Crystal	Space group	Theory	Remark	Formation energy per atom [eV atom⁻¹]
cubic HfCu$_{4}$Au	F-43m	r²SCAN	-	-0.28
La2HfO5	C2/c	SevenNet-0 (machine-learned potential)	-	-3.55
PdZr2	I4/mcm	PET-MAD-S 1.6 (machine-learned potential)	-	-0.48
GaSb3Se4Te2	R3m	HSE06	doubtful: it includes the strain energy of another functional's geometry	-0.20
hexagonal CaLiAl	P-62m	rev-vdW-DF2	doubtful: it includes the strain energy of another functional's geometry	-0.10
tetragonal Y$_{3}$Zn$_{2}$Al	P4/mmm	r²SCAN	-	-0.43
rhombohedral CaB$_{2}$TiO$_{6}$	R-3c	GGA-PBEsol	-	-2.87
rhombohedral Ca$_{3}$MgC$_{4}$N$_{8}$	R-3m	r²SCAN	-	-0.99